Calculated properties

With HSE06-D3(BJ)//r2SCAN+rVV10, we obtain for the reaction Si-H* + AlMeCl2 → Si-AlCl2* + CH4 (ligand exchange on a hydrogen-ended surface) on H-saturated Si(100)-2×1 (two H per dimer, one on each Si) (A$_{cell}$ = 1.18 nm²) (remark: its k-points omit Γ, so the gap may be too wide) a position of the reacted slab's lowest empty electronic state relative to E$_{vac}$ after release of any product gas of -3.74 eV.